formula & space group & system & functional & remark & result \\
\hline
aluminum nitride & P6$_3$mc, #186 & nitrogen vacancy at a perfect basal screw dislocation, Burgers vector 1/3⟨11-20⟩, line along ⟨11-20⟩, core structure: shuffle set, in the middle of a six-membered ring, one defect per 12.4 Å of line & r²SCAN & this method missed its lab check in Si & E$_b$ to the dislocation (E$_b$ > 0 attractive), E$_F$ − E$_{VBM}$ = 0.28 eV 2.72 eV; E$_b$ to the dislocation (E$_b$ > 0 attractive), E$_F$ − E$_{VBM}$ = 4.6 eV 3.21 eV \\
the reaction SiCl2OH* → SiCl2* + OH* on Si-terminated Mo5Si3(110) & - & - & harmonic transition-state theory on rev-vdW-DF2 & this method missed its lab check on barriers & log₁₀ of the forward rate constant k$_f$ (s⁻¹) at 200 °C 7.3; log₁₀ of the forward rate constant k$_f$ (s⁻¹) at 300 °C 8.3; log₁₀ of the forward rate constant k$_f$ (s⁻¹) at 400 °C 9.0; 300 °C reverse rate constant per site at unit coverages, log10(k/s⁻¹) 8.5 \\
single Au atom adsorbed on the bare ($\bar{1}$11) surface of monoclinic ZrO$_2$ & - & - & r2SCAN+rVV10 & - & nearest-neighbor O distance at the lowest-energy site 2.18 Å; z$_{ad}$ − z$_{top}$(clean) at the lowest-energy site 1.08 Å; QTAIM (Bader) charge at the minimum-energy site -0.11 e; magnitude of the adatom's Hirshfeld magnetic moment (spin only) at the lowest-energy site 0.66 Bohr magnetons \\
SnCl$_4$ + SiCl$_3$ → SnCl$_3$ + SiCl$_4$ (abstraction, gas phase) & - & - & PBE0-D3(BJ)//ωB97X-D3(BJ) & - & H(products) − H(reactants) at 298 K -107.0 kJ mol⁻¹ \\
product complex of the gas-phase ligand exchange Ta((CH3)3CN)(N(CH3)2)3 + Al(CH3)3 → Ta((CH3)3CN)(N(CH3)2)2(CH3) + Al(N(CH3)2)(CH3)2 & - & S = 0 & ωB97M-V//ωB97X-D3(BJ) & not checked against measurements & enthalpy relative to the separated reactants at 298 K -177.5 kJ mol⁻¹ \\
unsupported (10$\bar{1}$0) slab of corundum-type α-Ga$_2$O$_3$ (space group R$\bar{3}$c) containing 7 cation layers & - & 5.0 x 5.0 x 13.4 Å reference cell for hkl, uncovered surfaces & LDA on r2SCAN+rVV10 geometries & not checked against measurements; it may have no barrier to the lower form; only metastable & surface energy σ (mean of both faces) 1.87 J/m²; energy with respect to the bulk β phase (space group C2/m) 554.3 meV per cation; abs(E$_{vac}$(top face) − E$_{vac}$(bottom face)) 0.00 eV \\
clean GaAs(110) & - & C atom (bonded to 3 F and C; C-F 1.34 to 1.35 Å, C-C 1.53 Å) of intact adsorbed hexafluoroacetylacetone (enol), surface concentration Γ = 0.74 nm⁻² & r2SCAN+rVV10 & - & z − z(top heavy atom of the adsorbate-free surface) 3.6 Å \\
GaAlAs$_2$ (space group P-4m2) with 12.5% of the Al atoms replaced by Zn (1.4×10²¹ cm⁻³) & - & long-range-ordered alloy, regularly spaced neutral dopants, constrained to the pristine r2SCAN cell, no SO coupling & HSE06 on r2SCAN geometries & not checked against measurements & zone-folding-corrected Fermi velocity ratio v$_F$(doped)/v$_F$(undoped band) 1.02; spectral weight of the unfolded band at the Fermi surface 83 %; Zn-projected weight of the band at E$_F$ 4.3 %; site-projected band weight at the Fermi surface (replaced atom, before doping) 1.1 % \\